{"compound": "clean (0001) facet of Ru", "system": "reaction butanal → C4H7O* + H* (by C-H scission), 1.01 nm² cell", "method": "r²SCAN+rVV10", "Bader charge of the reacting Ru atom at the transition state [e]": 0.09, "Bader charge of the reacting C atom at the transition state [e]": -0.08, "Bader charge of the reacting H atom at the transition state [e]": -0.06}